Task: estimate the MACE-MPA-0 (machine-learned potential) result for Mo3Te2S2 (C2/m).
Answer: E_form -0.33 eV per atom

Q: What does PET-OMAD-S (machine-learned potential) give for W3Al (Immm)?
A: The E_form is 0.06 eV per atom.

Q: What does LDA give for SnNi4 (R-3m)?
A: The E_form is 0.38 eV per atom.

Task: estimate the PBEsol+D3 result for Li5AgSe4 (C2/m).
Answer: E_form -0.81 eV per atom

Task: estimate the r2SCAN result for PbMoO4 (I41/amd).
Answer: E_form -1.98 eV per atom
Measurements on PbMoO4 (wulfenite, I41/a) find a formation enthalpy of -1051.9 kJ/mol, or -1.817 eV/atom (298.15 K).

Task: estimate the PET-OMat-S (machine-learned potential) result for Pd7Ti (P-6m2).
Answer: E_form -0.35 eV per atom

Task: estimate the MACE-MPA-0+D3(BJ) (machine-learned potential) result for Ti4Ba3SrO12 (Amm2).
Answer: E_form -3.33 eV per atom

Task: estimate the r2SCAN result for Zr2IrNiGe4 (Pm).
Answer: E_form -0.48 eV per atom